Simulation summary

We ran HSE on an Ag<sub>Zr</sub> center in baddeleyite (ZrO<sub>2</sub>) and found that its displacement of the Ag atom from the lattice site (charge +1) is 0.64 Å.